Calculated properties

formula	system	method	remark	result
HfOF2 in amorphous form	ligand transfer F* + Si(CH3)4 → CH3* + SiF(CH3)3, which hands CH3 to a top Hf atom (originally bonded to 6 F), simulation cell with a 1.39 nm² cross-section parallel to the surface	transition-state theory on rev-vdW-DF2//r2SCAN+rVV10	r2SCAN+rVV10 missed its lab check on barriers; a higher saddle may lie on the way; one site of one small amorphous model; the barrier may be largely the molecule's release from another site	log10 of the rate coefficient in s⁻¹ for crossing the activation barrier from the adsorbed state, 150 °C -11.4; log10 of the rate coefficient in s⁻¹ for crossing the activation barrier from the adsorbed state, 250 °C -7.0; log10 of the rate coefficient in s⁻¹ for crossing the activation barrier from the adsorbed state, 350 °C -4.0
OH-terminated amorphous InGaZnO4 (6.9 OH nm⁻²)	O atom (in C4H13HfN2O; bonded to H and Hf; accepting an H bond from O) of the adsorbed product of the step O-Hf(NMe2)3* + H2O → O-Hf(NMe2)2(OH)* + HNMe2 (earlier: Hf(NMe2)4 binds at O-H and loses NMe2 as HNMe2), coverage = 0.86/nm2	r2SCAN+rVV10	one small patch, and a learned potential made the glass; the surface is metastable, as it has a lower form; the product may have lower forms	bonded O–H distance 0.96 Å; bonded O–Hf distance 2.04 Å; H···A hydrogen-bond length (accepted from O) 1.64 Å; vertical distance above the highest heavy atom of the adsorbate-free surface -0.5 Å
amorphous Ga-Zn oxide (Ga:Zn = 1:5)	Zn atom (bonded to 4 O; to 3 O without the defect; 3.46 Å from the defect) at an O vacancy holding one H (charge +1; as H on metal; the missing O was bonded to 2 Ga and 1 Zn; nearest metals Ga at 1.9 Å, Ga at 2.0 Å, Zn at 2.6 Å, Zn at 3.0 Å and Zn at 3.4 Å)	r2SCAN	such values missed their lab check; a learned potential made the glass; the sign means little, as η is near 1	⁶⁷Zn quadrupolar coupling constant C_Q 36.3 MHz; η (EFG) 1
Sn-doped wurtzite ZnO with Sn on 4.17% of cation sites and charge-compensating vacancies on 4.17% of cation sites	zero stress, one Zn44Sn2O48 SQS supercell, coherent switching path through the planar layered-hexagonal structure	r2SCAN+rVV10	-	transition-state cell volume normalized per cation site 22.63 Å^3; saddle-point c/a ratio 1.314; computed bandgap (at the transition state) 1.29 eV